- ThSbTe (space group P4/nmm), Ba substituting for Th, 1 in 8: r2SCAN meta-GGA cell parameter a 4.460 Å, lattice parameter c 9.304 Å, average distance from the dopant site to its 9 nearest neighbors 3.438 Å, ΔV/V (per-atom volumes) 1.864 %
- hcp Ag (space group P63/mmc), (0001) surface, 14.5 Å film: GGA-PBE surface energy σ 0.74 J/m^2; vs observed: Ag (Fm-3m): mean surface energy = 1.12 J/m² (polycrystal)